Calculated properties

Q: What does DFT-LDA give for HfO₂ in the tetragonal P42/nmc structure with Ba replacing 3.12% of the cations, charge-balanced by vacancies on 1.56% of the O sites (fully relaxed, single Hf₃₁BaO₆₃ SQS) (remark: not checked against measurements; the tetragonal cell is distorted, and is tetragonal only on average)?
A: The one third of the trace of the optical dielectric tensor is 5.17.

Q: What does r2SCAN meta-GGA give for an O atom (bonded to 3 In and 1 Zn; to 2 In and 1 Zn without the defect; 3.67 Å from the defect) at an O vacancy holding two H (charge +2; as one H on metal and a hydroxyl; the missing O was bonded to 4 In; nearest metals In at 2.0 Å, In at 2.1 Å, In at 2.4 Å, In at 2.6 Å and In at 3.5 Å) in amorphous oxide of In and Zn in the atomic ratio 1:1 (remark: such values missed their lab check; a learned potential made the glass)?
A: The ¹⁷O NMR quadrupolar coupling parameter C_Q is 2.67 MHz and the quadrupolar asymmetry parameter ηQ is 0.23.

Task: estimate the a collision-limit estimate on CCSD(T)//PBE0-D3(BJ) with Lindemann falloff result for the gas-phase reaction AlH2(CH3O) → AlH2 + CH3O (remark: not checked against measurements).
Answer: upper-limit log10 k (k in s⁻¹) at 300 °C with 100 Pa of N₂ as bath gas -26.5

Task: estimate the rev-vdW-DF2 on r2SCAN+rVV10 geometries result for one Sn atom on freestanding single-layer graphene hosting a DV(555-777) defect (remark: the same calculation in r2SCAN+rVV10 missed its lab check).
Answer: adsorption energy at the most stable site, relative to the isolated atom (positive = bound) 2.37 eV, transition-state energy for penetration relative to the free atom 5.06 eV, energy at the global minimum site vs. adatom on the pristine sheet -1.90 eV and energy of the penetration transition state referenced to the adatom on the pristine sheet 5.53 eV

Q: What does HSE06 hybrid DFT give for regular Al–O bond near the interface between amorphous InGaZnO₄ and amorphous Al₂O₃ on top of it (0.3 Å into the amorphous InGaZnO4 from interface 1, total charge 0, reaction: among the atoms of Al-O + HF, a step that breaks In-O, In-O, In-O, In-O, In-O, O-Al and O-H and forms In-F, In-O, In-O, In-O, In-O, O-Al and O-H) (remark: one path at one site in one model; may include a change elsewhere in the stack; not checked against measurements)?
A: The reaction energy, ΔE is 0.18 eV.

Q: What does r2SCAN meta-GGA give for the 12 O atoms (those within 4 Å of the defect) at an O vacancy (charge 0; the missing O was bonded to 2 In and 2 Zn; nearest metals Zn at 1.7 Å, In at 1.8 Å, In at 2.0 Å, Zn at 2.4 Å and Zn at 3.1 Å) in amorphous indium gallium zinc oxide with an atomic ratio of In:Ga:Zn = 5:1:6 (remark: not checked against measurements; a learned potential made the glass)?
A: The average initial-state O 1s core-level binding energy shift relative to the same atoms in the defect-free structure is -0.01 eV.

Task: estimate the PBE0-D3(BJ)//ωB97X-D3(BJ) result for the gas-phase ligand exchange Mo(CH2CHCH2)Cp(CO)2 + SiH2Cl2 → MoCpCl(CO)2 + SiH2ClCH2CHCH2 (remark: not checked against measurements; part of the path wasn't followed, so the barrier may be higher).
Answer: Δ‡H at 298 K (singlet PES, referenced to separated reactants) 141.5 kJ mol⁻¹

Task: estimate the scalar-relativistic r2SCAN result for an isolated system of one neutral nitrogen atom and one neutral ruthenium atom (lowest state found, φ defined by V(r) = (Z_1Z_2e²/4πε_0r)φ(r)) (remark: not checked against measurements).
Answer: V(r)/[Z₁Z₂e²/(4πε₀r)] at a separation of 0.45 Å 0.0859, V(r)/[Z₁Z₂e²/(4πε₀r)] at a separation of 0.5 Å 0.0709, V(r)/[Z₁Z₂e²/(4πε₀r)] at a separation of 0.6 Å 0.0476, V(r)/[Z₁Z₂e²/(4πε₀r)] at a separation of 0.7 Å 0.0302, V(r)/[Z₁Z₂e²/(4πε₀r)] at a separation of 0.8 Å 0.0185 and V(r)/[Z₁Z₂e²/(4πε₀r)] at a separation of 0.9 Å 0.0110

Q: What does HISS give for an O vacancy near the interface of amorphous SiO2 on monolayer MoS2 (1.8 Å into the amorphous SiO2 from interface 1, at a site bonded to 2 Si) (remark: one site in one model; one charge is only metastable; not converged with the cell's size; the same calculation in HSE06 missed its lab check)?
A: The CTL (+1/0) referenced to the VBM of single-layer MoS₂ is -0.43 eV.

Task: estimate the r2SCAN meta-GGA result for interstitial H at the Σ3 (111)[1-10] symmetric tilt grain boundary in fluorite NiSi2 (1 solute atom per 0.88 nm²) (remark: not checked against measurements).
Answer: segregation energy at the most stable site, relative to an interstitial site in bulk NiSi₂ (negative = favourable) -1.59 eV

Q: What does BEEF-vdW on rescaled rev-vdW-DF2 geometries give for P in place of one Si atom in the top plane of the Si-terminated C49-TiSi2(021) surface (axes a < c < b) (remark: the same calculation in rev-vdW-DF2 missed its lab check on pure metals; the real surface would probably be partly covered by its own adatoms)?
A: The energy change on replacing one silicon atom with phosphorus drawn from gaseous PH₃ less 3/2 H₂, the removed atom going to solid silicon is -1.29 eV and the E_seg (vs. equivalent site 5.4 Å deep, negative when this site is preferred) is -0.87 eV.

Task: estimate the r2SCAN with HSE06 band edges result for an interstitial ruthenium atom in α-BeO (optimal growth conditions for doping, Ru at 0 eV on a chemical-potential scale where the pure element is 0) (remark: a lower state may be missing; an unsure finite-size correction; not checked against measurements).
Answer: defect formation energy at the valence band maximum (q = +5) 0.01 eV, defect formation energy at the valence band maximum (q = +4) 0.10 eV, defect formation energy at the valence band maximum (q = +3) 0.67 eV, defect formation energy at the valence band maximum (q = +2) 2.51 eV, defect formation energy at the valence band maximum (q = -3) 36.65 eV and defect formation energy at the valence band maximum (q = -4) 44.56 eV

Task: estimate the r2SCAN+rVV10 result for a C atom (bonded to 3 H and S) of intact adsorbed MeSH on clean (0001) face of Al₂O₃ in the alpha phase (0.73 nm⁻² coverage).
Answer: C-H bond distance 1.09 Å, C-S bond distance 1.82 Å and height h above the top non-H atom of the adsorbate-free slab 2.9 Å

Task: estimate the HSE06 on r2SCAN geometries result for an In atom (neighbours O at 2.01, 2.07, 2.07 and 2.25 Å; nearest metal Zn at 3.16 Å; 2.31 Å from the defect) at an O vacancy (charge +1; the missing O was bonded to 1 In, 1 Ga and 1 Zn; nearest metals Ga at 1.6 Å, In at 2.3 Å, Zn at 2.6 Å, Ga at 3.4 Å and Zn at 3.5 Å) in amorphous indium gallium zinc oxide with an atomic ratio of In:Ga:Zn = 2:1:1 (remark: not checked against measurements; a learned potential made the glass; this method's Ga and In couplings were 30 to 70% too small in two measured radicals; the isotropic part lacks core polarization; this form is never the stable one in HSE06).
Answer: isotropic hyperfine interaction with the indium-115 nucleus 254 MHz, smallest-magnitude principal value of the ¹¹⁵In hyperfine tensor 220 MHz, second-strongest principal hyperfine coupling to the indium-115 nucleus 223 MHz and principal value of A(¹¹⁵In) with the largest magnitude 318 MHz

Task: estimate the rev-vdW-DF2 result for the decomposition of adsorbed cyclo[CH(SiH)CHCHCHCH] to adsorbed cyclo[CH(Si)CHCHCHCH] and adsorbed H on Si-terminated IrSi(011) (cell axes b < a < c) (remark: not checked against measurements).
Answer: ΔE of reaction with adsorbates at infinite separation 0.18 eV

Q: What does r2SCAN meta-GGA give for Pca2₁ ZrO₂ with 3.12% Be on cation sites, compensated by vacancies on 1.56% of O sites ((001) thin film under 0% biaxial strain, one quasirandom Zr₃₁BeO₆₃ supercell) (remark: not checked against measurements)?
A: The cell length a is 5.286 Å, the lattice constant b is 5.089 Å and the c is 5.091 Å.